{"compound": "La6GeP2S3", "space_group": "C2/m", "method": "r2SCAN+rVV10", "400–700 nm absorption cross section per volume of a sphere in water in the small-particle limit [μm²/μm³]": 12, "700–1350 nm absorption cross section per volume of a sphere in water in the small-particle limit [μm²/μm³]": 15}
{"compound": "rhombohedral Ca4 Pd3", "space_group": "R-3m", "method": "r2SCAN", "400–700 nm absorption cross section per volume of a sphere in water in the small-particle limit [μm²/μm³]": 36, "700–1350 nm absorption cross section per volume of a sphere in water in the small-particle limit [μm²/μm³]": 5.0}